HSE06 run on Pd2AuZn, (110) thin film, ~9 Å thick, outermost Au replaced by Mg finished: average DOS within approximately ±0.2 eV of the Fermi level = 0.293 states/eV per atom
PBEsol run on SrInSn4 (Immm), neutral V_In, 24-atom cell, chemical potentials of the pure elements finished: defect formation enthalpy ΔHf = 0.34 eV
PBEsol run on Y2Sc3InN6 (P2/m), neutral V_N (next to 2 Sc and 4 Y), 24-atom cell, chemical potentials of the pure elements finished: defect formation enthalpy ΔHf = 3.78 eV
r²SCAN run on LiCuNb2Se6 (R3) (remark: doubtful) finished: hole effective mass (harmonic mean over directions) = 0.431 m₀
BEEF-vdW run on ScRu4Sn6 (I-42m) finished: calculated Eg = 0.00 eV
PET-OMAD-S (machine-learned potential) run on Ta2MoN3 (P-6m2), neutral N vacancy (next to 6 Ta), 24-atom cell, from the pure elements finished: defect formation enthalpy ΔHf = 3.88 eV
HLE17 run on (10-10)-oriented Ba2SrS3 surface (P-3m1), 7.6 Å slab finished: valence band maximum below the vacuum level = 5.76 eV
r²SCAN run on Sc3RhCo2 (P4/mmm) finished: unit-cell parameter a = 3.157 Å, c-axis lattice parameter = 9.533 Å, density = 6.214 g/cm3, ⟨dNN⟩ = 2.725 Å, shortest interatomic distance = 2.710 Å
r2SCAN+SOC run on WPd3Cu2 (P4/mmm) finished: average DOS within approximately ±0.2 eV of the Fermi level = 0.531 states/eV per atom
PBEsol run on Nb4ZnSnC2 (P-6m2), Li substituting for Zn, 1 in 4 finished: average DOS within approximately ±0.4 eV of the Fermi level = 0.515 states/eV per atom
r2SCAN+D3(BJ)-ATM run on Ti3Nb2C2N3 (I4/mmm), B_N (next to 2 Nb and 4 Ti), substituted fraction x = 1/15 finished: substitution energy = 1.77 eV
r2SCAN+D3(BJ) run on PtSeTe (C2/m) finished: average DOS within approximately ±0.4 eV of the Fermi level = 0.310 states/eV per atom
PBEsol run on MgBeSnPbP4 (I-4) finished: calculated Eg = 0.54 eV
HSE06 run on RbPbTlBr6 (P312), (11-20) surface, 7.5 Å film finished: valence band maximum below the vacuum level = 7.39 eV
PBEsol run on Na6H2ClF3 (Cm) (remark: doubtful) finished: hole effective mass (harmonic mean over directions) = 1.985 m₀
PET-OMat-S+D3(BJ) (machine-learned potential) run on InGa3As3Sb (P3m1), Ge_Ga (next to 1 As and 3 Sb), substituted fraction x = 1/12 finished: substitution energy = 0.63 eV